Task: estimate the r²SCAN result for a neutral Ge monovacancy (V_Ge) in Y4Ir7Ge6 (Im-3m, #229) (calculated in a cell of 34 atoms).
Answer: average nearest-neighbor outward relaxation at the defect site 0.051 Å and displacement d_max of the most displaced host atom 0.233 Å

Task: estimate the r²SCAN result for a neutral La-on-In antisite (La_In) in LaPd9In2 (P4/mmm, #123) (calculated in a cell of 24 atoms).
Answer: average nearest-neighbor outward relaxation at the defect site 0.063 Å and displacement d_max of the most displaced host atom 0.122 Å

Q: What does r²SCAN give for a neutral Sn monovacancy (V_Sn) (site 2 of 2) in In12GaSn3 (P4/mmm, #123) (calculated in a cell of 32 atoms)?
A: The average nearest-neighbor outward relaxation at the defect site is -0.123 Å and the displacement d_max of the most displaced host atom is 0.414 Å.

Q: What does r²SCAN give for a neutral Zn monovacancy (V_Zn) (6-fold site) in Sr3Zn8Ga3 (C2/m, #12) (calculated in a cell of 28 atoms)?
A: The average nearest-neighbor outward relaxation at the defect site is 0.106 Å and the displacement d_max of the most displaced host atom is 0.281 Å.

Q: What does GGA-PBEsol give for a neutral Co-on-Sc antisite (Co_Sc) in ScCoBN (P4/nmm, #129) (calculated in a cell of 32 atoms)?
A: The average nearest-neighbor outward relaxation at the defect site is 0.036 Å and the displacement d_max of the most displaced host atom is 0.052 Å.

Q: What does r²SCAN give for a neutral Sc-on-In antisite (Sc_In) in ScPd2In2 (P-3m1, #164) (calculated in a cell of 30 atoms)?
A: The average nearest-neighbor outward relaxation at the defect site is -0.008 Å and the displacement d_max of the most displaced host atom is 0.105 Å.

Q: What does r²SCAN give for a neutral La monovacancy (V_La) in LaIr3Ni2 (P6/mmm, #191) (calculated in a cell of 36 atoms)?
A: The average nearest-neighbor outward relaxation at the defect site is -0.068 Å and the displacement d_max of the most displaced host atom is 0.208 Å.

Task: estimate the r²SCAN result for a neutral Ti-on-Mo antisite (Ti_Mo) in Ti4NbMo3C4 (R3m, #160) (calculated in a cell of 24 atoms).
Answer: average nearest-neighbor outward relaxation at the defect site -0.007 Å and displacement d_max of the most displaced host atom 0.036 Å